HSE06 run on strontium titanium trioxide (SrTiO3) (Imma), N-for-O substitution (N_O) (5-fold site), 16.7% N (remark: doubtful) finished: calculated largest gap near E_F = 0.320 eV; vs measured: undoped SrTiO3 (perovskite, Pm-3m): band gap = 3.3 eV
WC run on La-Ni-In compound La2Ni2In (P4/mbm), (100) surface, 11.3 Å film (remark: doubtful: it includes the strain energy of another functional's geometry) finished: surface energy = 1.38 J/m^2
HSE03 run on half-Heusler SnAuTm finished: calculated band gap = 0.00 eV
r²SCAN+rVV10 run on chromium silicide (Cr3Si4) (I4/mmm), (110) surface, 8.5 Å film finished: E_vac − E_F = 4.52 eV
rev-vdW-DF2 run on zirconium titanium molybdenum carbide (Zr3TiMoC5) (Cm), neutral B interstitial (B_i), 30-atom cell finished: DOS near E_F (about ±0.4 eV) = 0.262 states/eV per atom
r²SCAN+rVV10 run on Mg2SiO4 (Fd-3m), Br substituting for O, 1 in 32 finished: net magnetic moment of the simulation cell (spin only) = 1 μB, maximum site-projected spin moment = 0.122 μB
r²SCAN+rVV10 run on AgCoF4 (Cmmm) (remark: not the ground state; doubtful) finished: harmonic average of the effective mass of holes over crystal directions = 1.681 m_0
PBEsol run on Al4N3P (P3m1) finished: DOS near E_F (about ±0.2 eV) = 0.077 states/eV per atom, arithmetic mean of the Voigt and Reuss shear moduli = 72.15 GPa, VRH-averaged elastic modulus E = 186.7 GPa, elastic stiffness coefficient c11 = 250.4 GPa, elastic stiffness coefficient c12 = 96.56 GPa, elastic stiffness coefficient c13 = 97.67 GPa
r²SCAN+SOC run on Rh-Pd-In compound RhPdIn2 (P4/mmm) finished: DOS near E_F (about ±0.4 eV) = 0.426 states/eV per atom
HSE06 run on francium rubidium copper telluride (FrRbCu2Te2) (Cm), Ag-for-Cu substitution (Ag_Cu) (site 1 of 2), 1 in 12 finished: calculated largest gap near E_F = 1.205 eV, calculated energy gap between occupied and unoccupied states = 1.205 eV
PBEsol run on Mg-Pd-Ga compound Mg2PdGa3 (P6_3/mmc), (10-10) surface, 13.6 Å film finished: E_vac − E_F = 3.88 eV
OFR2 run on TaV2Ru (F-43m), neutral Ta vacancy, 32-atom cell finished: DOS near E_F (about ±0.4 eV) = 0.915 states/eV per atom